K₃NpCl₇ (Cm, #8) by r2SCAN+U => minimum neptunium–chlorine bond distance d_min 2.66 angstrom, minimum potassium–chlorine bond distance d_min 3.06 angstrom
ScSb₂S₄Br (C2/m, #12) by r2SCAN+rVV10 => minimum antimony–sulfur bond distance d_min 2.47 angstrom, minimum scandium–sulfur bond distance d_min 2.51 angstrom, minimum scandium–bromine bond distance d_min 2.74 angstrom
Ti4W2C3P3 (C2/c) by r2SCAN => minimum tungsten–carbon bond distance d_min 2.11 angstrom, minimum titanium–carbon bond distance d_min 2.14 angstrom, minimum titanium–phosphorus bond distance d_min 2.48 angstrom
TiW₄Cr (C2/m, #12) by r2SCAN => smallest tungsten–tungsten separation d_min 2.66 angstrom, minimum tungsten–chromium bond distance d_min 2.67 angstrom, minimum titanium–chromium bond distance d_min 2.70 angstrom
La5Cu4AuAl15 (I4mm) by r2SCAN => minimum copper–aluminum bond distance d_min 2.43 angstrom, minimum gold–aluminum bond distance d_min 2.52 angstrom, minimum lanthanum–aluminum bond distance d_min 3.20 angstrom
CsRbNpCl₆ (P-31c, #163) by r2SCAN+U => minimum neptunium–chlorine bond distance d_min 2.62 angstrom, minimum rubidium–chlorine bond distance d_min 3.34 angstrom, minimum cesium–chlorine bond distance d_min 3.51 angstrom
VIr₄Ga₃ (I4/mmm, #139) by r2SCAN => minimum iridium–gallium bond distance d_min 2.62 angstrom, minimum vanadium–iridium bond distance d_min 2.62 angstrom
Zr₂Ni₅Rh (Pbam, #55) by r2SCAN => smallest nickel–nickel separation d_min 2.61 angstrom, minimum zirconium–nickel bond distance d_min 2.62 angstrom, minimum zirconium–rhodium bond distance d_min 2.66 angstrom